Simulation summary

compound	symmetry	theory	remark	result
C$_{2}$H$_{7}$N	P2$_{1}$/c	r²SCAN+rVV10	elastically unstable	elastic stiffness constant C$_{46}$ -4.9 GPa
KNb$_{2}$Cl$_{11}$	P$\bar{1}$	r²SCAN+rVV10	-	elastic stiffness constant C$_{24}$ 1.7 GPa; elastic stiffness constant C$_{25}$ -1.2 GPa; elastic stiffness constant C$_{26}$ -0.2 GPa; elastic stiffness constant C$_{34}$ 0.6 GPa; elastic stiffness constant C$_{35}$ 1.3 GPa; elastic stiffness constant C$_{36}$ 2.7 GPa
K2Sn2S5	C2/c	r²SCAN+rVV10	-	elastic stiffness constant C$_{11}$ 47.4 GPa; elastic stiffness constant C$_{12}$ 20.9 GPa; elastic stiffness constant C$_{13}$ 28.6 GPa; elastic stiffness constant C$_{22}$ 36.5 GPa; elastic stiffness constant C$_{23}$ 20.7 GPa; elastic stiffness constant C$_{33}$ 64.9 GPa
PdCr6S8	R-3	r2SCAN	-	elastic stiffness constant C$_{11}$ 78.9 GPa; elastic stiffness constant C$_{12}$ 25.1 GPa; elastic stiffness constant C$_{13}$ 31.0 GPa; elastic stiffness constant C$_{33}$ 170 GPa; elastic stiffness constant C$_{44}$ 28.7 GPa; elastic stiffness constant C$_{14}$ 13.6 GPa
NiMnS$_{3}$	R$\bar{3}$	r2SCAN	-	elastic stiffness constant C$_{11}$ 176 GPa; elastic stiffness constant C$_{12}$ 47.7 GPa; elastic stiffness constant C$_{13}$ 58.4 GPa; elastic stiffness constant C$_{33}$ 150 GPa; elastic stiffness constant C$_{44}$ 65.2 GPa; elastic stiffness constant C$_{14}$ -5.5 GPa
Cd2SnAs4	Pnma	r²SCAN+rVV10	-	elastic stiffness constant C$_{11}$ 68.3 GPa; elastic stiffness constant C$_{12}$ 24.1 GPa; elastic stiffness constant C$_{13}$ 34.4 GPa; elastic stiffness constant C$_{22}$ 98.6 GPa; elastic stiffness constant C$_{23}$ 41.5 GPa; elastic stiffness constant C$_{33}$ 79.9 GPa
HgBr$_{2}$	P$\bar{3}$m1	r²SCAN+rVV10	-	elastic stiffness constant C$_{11}$ 38.0 GPa; elastic stiffness constant C$_{12}$ 30.3 GPa; elastic stiffness constant C$_{13}$ 12.2 GPa; elastic stiffness constant C$_{33}$ 23.2 GPa; elastic stiffness constant C$_{44}$ 2.8 GPa; elastic stiffness constant C$_{14}$ 3.7 GPa
Ba2PtZn2	C2/m	r2SCAN	-	elastic stiffness constant C$_{46}$ 1.9 GPa
La$_{6}$RuZn$_{5}$	Immm	r2SCAN	-	elastic stiffness constant C$_{44}$ 25.9 GPa; elastic stiffness constant C$_{55}$ 13.3 GPa; elastic stiffness constant C$_{66}$ 24.3 GPa
MgTi$_{2}$Pt$_{9}$	P4/mmm	r2SCAN	-	elastic stiffness constant C$_{11}$ 351 GPa; elastic stiffness constant C$_{12}$ 183 GPa; elastic stiffness constant C$_{13}$ 183 GPa; elastic stiffness constant C$_{33}$ 347 GPa; elastic stiffness constant C$_{44}$ 127 GPa; elastic stiffness constant C$_{66}$ 130 GPa
Mn$_{2}$Fe$_{5}$	P$\bar{1}$	r2SCAN	-	elastic stiffness constant C$_{24}$ 0.2 GPa; elastic stiffness constant C$_{25}$ 1.3 GPa; elastic stiffness constant C$_{26}$ 49.8 GPa; elastic stiffness constant C$_{34}$ -3.6 GPa; elastic stiffness constant C$_{35}$ -22.7 GPa; elastic stiffness constant C$_{36}$ -9.0 GPa
Rh$_{3}$CuGa$_{4}$	I4/mmm	r2SCAN	-	elastic stiffness constant C$_{11}$ 257 GPa; elastic stiffness constant C$_{12}$ 125 GPa; elastic stiffness constant C$_{13}$ 152 GPa; elastic stiffness constant C$_{33}$ 205 GPa; elastic stiffness constant C$_{44}$ 80.0 GPa; elastic stiffness constant C$_{66}$ 79.9 GPa